Computed values

AlCMn$_3$ in No. 221 was studied in r2SCAN, where its formation energy per atom equals -0.18 eV atom⁻¹.
H$_{\mathrm{i}}$ in tantalum disilicide in No. 139 was studied in r2SCAN, where its binding energy of a single interstitial H atom equals -0.33 eV, its ΔV on adding one H atom equals 2.5 Å^3 and its total magnetic moment of the cell with one extra H atom relative to the pristine cell equals 0.00 μB.
Within r2SCAN, AlB$_4$TiV$_2$ in No. 194 is found to have a formation energy per atom of -0.81 eV atom⁻¹.
The (110) surface of PrRuGe2 in Cmcm was studied in r2SCAN, where its work function φ equals 3.11 eV.
Within r2SCAN, Mn2Rh3AgIn2 in Pmmn is found to have a mean atomic volume of 15.9 Å³/atom.
Mo$_2$N$_6$Pd$_2$V$_5$ in No. 156 was studied in r2SCAN+rVV10, where its mean atomic volume equals 9.9 Å³/atom.
Sc6Sb2N5 in P63/mmc was studied in r2SCAN+rVV10, where its formation energy per atom equals -1.83 eV atom⁻¹.
GeLi$_2$S$_2$Se$_2$Zn in No. 5 was studied in r2SCAN+rVV10, where its modulus of rigidity equals 20 GPa and its Young modulus equals 52 GPa.